DFT results

At the r2SCAN meta-GGA level, a (100) slab of cubic Ta4C3N [Pm-3m, #221] shows an E_surf of 1.57 J m-2.
At the r2SCAN meta-GGA level, monoclinic yttrium niobate (YNbO4) [P2/c, #13] (remark: without LO-TO splitting) shows a highest optical phonon frequency at Γ of 805 cm⁻¹. As measured, YNbO4 (M fergusonite (monoclinic), C2/c) has a highest zone-centre phonon of 832 cm⁻¹ (Raman-active modes only, Raman spectroscopy).
According to r2SCAN meta-GGA, orthorhombic Sc5AsSe4 [Immm, #71] has a bulk modulus B of 88 GPa.
According to r2SCAN meta-GGA, orthorhombic nickel diphosphide (NiP2) [Pnnm, #58] has a modulus of elasticity in shear of 101 GPa and a Young modulus of 248 GPa.